{"compound": "TiSrTeO6", "space_group": "P-31c", "method": "DFT-HSE06", "computed least direct gap [eV]": 4.51}
{"compound": "Nb3Ta2O12", "space_group": "Pbcn", "method": "DFT-r2SCAN", "remark": "the magnetic order is undecided", "net moment [μB/atom]": 0.04}
{"compound": "InScTe3", "space_group": "R3m", "system": "(0001) surface plane", "method": "DFT-r2SCAN", "surface energy [J/m2]": 0.08}
{"compound": "Rh2Y7Te2", "space_group": "Imm2", "method": "DFT-r2SCAN", "energy of formation [eV/atom]": -0.96}